First-principles data

| crystal | space group | case | theory | remark | result |
|---|---|---|---|---|---|
| rutile (TiO₂) | - | v_O-v_Ti complex | HSE06 | sensitive to the host's soft mode; the host may rearrange around v_O–v_Ti(+2); a lower state of v_O–v_Ti(+2) may be missing; the host may rearrange around v_Ti(0) | pairing energy for v_O²⁺ + v_Ti⁰ -> (v_O-v_Ti)²⁺ (isolated defects minus complex) 0.24 eV |
| alpha-Al₂O₃ | - | C_O-Si_Al complex | HSE06 | - | pairing energy for C_O²⁺ + Si_Al⁺ -> (C_O-Si_Al)³⁺ (isolated defects minus complex) -0.14 eV; pairing energy for C_O⁺ + Si_Al⁺ -> (C_O-Si_Al)²⁺ (isolated defects minus complex) 0.45 eV; pairing energy for C_O⁰ + Si_Al⁺ -> (C_O-Si_Al)⁺ (isolated defects minus complex) 0.81 eV; pairing energy for C_O⁻ + Si_Al⁺ -> (C_O-Si_Al)⁰ (isolated defects minus complex) 1.47 eV; pairing energy for C_O²⁻ + Si_Al⁺ -> (C_O-Si_Al)⁻ (isolated defects minus complex) 2.08 eV; pairing energy for C_O²⁻ + Si_Al⁻ -> (C_O-Si_Al)³⁻ (isolated defects minus complex) 1.06 eV |
| monoclinic Ga₂O₃ | - | C_O-Ti_Ga complex | r2SCAN | C_O–Ti_Ga(+6) has rearranged away from the named sites; C_O–Ti_Ga(+6) may not be converged; the host may rearrange around C_O–Ti_Ga(+6); C_O(+5) may not be converged | pairing energy for C_O⁵⁺ + Ti_Ga⁺ -> (C_O-Ti_Ga)⁶⁺ (isolated defects minus complex) -1.41 eV |
| monoclinic ZrO2 | P21/c | Nb on Zr's site next to Sr on Zr's site | HSE06 | the host may rearrange around Nb_Zr–Sr_Zr(+2); a lower state of Nb_Zr–Sr_Zr(+2) may be missing; the host may rearrange around Sr_Zr(0) | pairing energy for Nb_Zr⁺ + Sr_Zr⁰ + h⁺ -> (Nb_Zr-Sr_Zr)²⁺ (isolated defects minus complex) 0.64 eV |
| CuAu-I ordered InGaAs₂ | - | Si_In-Hᵢ complex, long-range-ordered alloy | HSE06 | - | pairing energy for Fermi energy at the valence band edge (isolated defects minus complex) -0.17 eV; pairing energy for Fermi energy at mid-gap (isolated defects minus complex) -0.17 eV; pairing energy for Fermi energy at the conduction band edge (isolated defects minus complex) 0.44 eV; pairing energy for neutral defects (isolated defects minus complex) 0.44 eV |
| hexagonal La2O3 | P-3m1 | N on O's site next to Y on La's site | PBE0 | the host may rearrange around N_O–Y_La(+4); N_O(+4) may not be converged | pairing energy for N_O⁴⁺ + Y_La⁰ -> (N_O-Y_La)⁴⁺ (isolated defects minus complex) 0.47 eV |
| diamond cubic Si | - | In_Si-Niᵢ complex | HSE06 | - | pairing energy for Fermi energy at the valence band edge (isolated defects minus complex) 0.74 eV; pairing energy for Fermi energy at mid-gap (isolated defects minus complex) 0.18 eV; pairing energy for Fermi energy at the conduction band edge (isolated defects minus complex) 0.10 eV; pairing energy for neutral defects (isolated defects minus complex) 0.62 eV |
| HfSiO₄ | I4₁/amd, no. 141 | B_Si-B_Si complex | r2SCAN | - | pairing energy for B_Si⁻ + B_Si⁻ -> (B_Si-B_Si)²⁻ (isolated defects minus complex) -0.15 eV |
| wurtzite ZnO | P6₃mc, no. 186 | In_Zn-v_Zn complex | HSE06 | - | pairing energy for Fermi energy at the valence band edge (isolated defects minus complex) 0.14 eV; pairing energy for Fermi energy at mid-gap (isolated defects minus complex) 1.09 eV; pairing energy for Fermi energy at the conduction band edge (isolated defects minus complex) 1.09 eV; pairing energy for neutral defects (isolated defects minus complex) 2.59 eV |
| bixbyite In2O3 | Ia-3 | Hf on In's site next to a vacancy of In | HSE06 | Hf_In–v_In(+2) can rearrange into a lower defect; the host may rearrange around Hf_In–v_In(+2); v_In(+2) can rearrange into a lower defect; the host may rearrange around v_In(+2) | pairing energy for Fermi level at the host's own trapped hole's level (isolated defects minus complex) -0.25 eV |
| wurtzite GaN | P63mc | Cd on Ga's site next to a vacancy of Ga | HSE06 | Cd_Ga–v_Ga(+2) can rearrange into a lower defect; the host may rearrange around Cd_Ga–v_Ga(+2); Cd_Ga–v_Ga can rearrange into a lower defect | pairing energy for Fermi energy at the valence band edge (isolated defects minus complex) 2.15 eV |
| cubic Sc2O3 | Ia-3 | F on O's site next to Zr on Sc's site | r2SCAN | - | pairing energy for F_O⁺ + Zr_Sc⁺ -> (F_O-Zr_Sc)²⁺ (isolated defects minus complex) -0.48 eV; pairing energy for F_O⁺ + Zr_Sc⁰ -> (F_O-Zr_Sc)⁺ (isolated defects minus complex) 0.00 eV; pairing energy for F_O⁺ + Zr_Sc⁻ -> (F_O-Zr_Sc)⁰ (isolated defects minus complex) 0.38 eV; pairing energy for F_O⁰ + Zr_Sc⁻ -> (F_O-Zr_Sc)⁻ (isolated defects minus complex) 0.20 eV; pairing energy for F_O⁻ + Zr_Sc⁻ -> (F_O-Zr_Sc)²⁻ (isolated defects minus complex) 0.04 eV |
| wurtzite AlN | P6₃mc, no. 186 | Si_Al-v_N complex | HSE06 | - | pairing energy for Si_Al⁺ + v_N⁺ -> (Si_Al-v_N)²⁺ (isolated defects minus complex) -0.92 eV; pairing energy for Si_Al⁺ + v_N⁰ -> (Si_Al-v_N)⁺ (isolated defects minus complex) 0.17 eV; pairing energy for Si_Al⁺ + v_N⁻ -> (Si_Al-v_N)⁰ (isolated defects minus complex) 1.24 eV; pairing energy for Si_Al⁺ + v_N²⁻ -> (Si_Al-v_N)⁻ (isolated defects minus complex) 1.86 eV; pairing energy for Si_Al⁻ + v_N²⁻ -> (Si_Al-v_N)³⁻ (isolated defects minus complex) 2.58 eV |
| monoclinic HfO₂ | - | Y_Hf-Y_Hf complex | r2SCAN | - | pairing energy for Y_Hf⁻ + Y_Hf⁻ -> (Y_Hf-Y_Hf)²⁻ (isolated defects minus complex) -0.18 eV |
| 2H-MoS2 | P63/mmc | C on S's site next to Se on S's site | r2SCAN | - | pairing energy for C_S⁰ + Se_S⁰ -> (C_S-Se_S)⁰ (isolated defects minus complex) 0.11 eV |
| low quartz (SiO₂) | - | Mg_Si-P_Si complex | HSE06 | the host may rearrange around Mg_Si–P_Si(+2); the host may rearrange around Mg_Si(+1); a lower state of Mg_Si(+1) may be missing | pairing energy for Mg_Si⁺ + P_Si⁺ -> (Mg_Si-P_Si)²⁺ (isolated defects minus complex) 0.50 eV |